First-principles data

wolframite-type ScNbO4, (0 1 0) slab, 11.3 Å film by r²SCAN+D3(BJ)-ATM -> valence band maximum below the vacuum level 7.37 eV
Al1 N1 O1 Zn1 in Pca21, (1 0 0) slab, 13.7 Å film by HSE06 -> valence band maximum below the vacuum level 6.17 eV
Br4 Hg1 Ti2 in C2/m, (0 1 0) slab, 8.6 Å film by r2SCAN -> valence band maximum below the vacuum level 4.36 eV
Cr1 F6 Sr1 in R-3m, (11-20) slab, 3.6 Å film by HSE06 (remark: doubtful: this k-mesh is coarse for a metal) -> valence band maximum below the vacuum level 9.69 eV
B8 BaO, (10-10) slab, 16.2 Å film by BLYP -> valence band maximum below the vacuum level 0.83 eV; vs measured: BaO (Fm-3m): ionisation energy = 5 eV (photoemission threshold)
Al2 Mg1 Se4, freestanding sheet by HSE06 -> valence band maximum below the vacuum level 5.52 eV
Sr2CdO3 in P-3m1, (10-10) surface, 9.2 Å film by HSE06 -> valence band maximum below the vacuum level 4.82 eV
Pb1 Se2 Sn2 Te1 in P3m1, (11-20) slab, 6.5 Å film by r2SCAN -> valence band maximum below the vacuum level 4.59 eV
O2 Pb1 Zn1 in P4mm, freestanding sheet, 1 layer by rev-vdW-DF2 (remark: doubtful) -> valence band maximum below the vacuum level 4.22 eV
K1 N1 O2 in P21/c, (0 1 0) slab, 9.5 Å film by HSE06 -> valence band maximum below the vacuum level 6.22 eV
Ag1 In1 S2 in Pmn21, (1 0 0) slab, 6.2 Å film by HSE06 -> valence band maximum below the vacuum level 6.35 eV
Sc2CrH6 in Fm-3m, (111) surface, 3.7 Å film by HSE06 -> valence band maximum below the vacuum level 3.46 eV
TiMnO4 in P2/c, (001) surface, 7.3 Å film by r2SCAN (remark: not the ground state) -> valence band maximum below the vacuum level 6.81 eV
Ag1 Lu1 Te2 in P-421m, (1 0 1) slab, 7.7 Å film by r2SCAN -> valence band maximum below the vacuum level 5.50 eV
Be1 Hg1 S2 in R3m, (11-20) slab, 7.5 Å film by MS-PBEl -> valence band maximum below the vacuum level 5.89 eV
Se1 Te2 in P63mc, freestanding sheet, 2 layers by r²SCAN+D3(BJ) (remark: doubtful) -> valence band maximum below the vacuum level 5.85 eV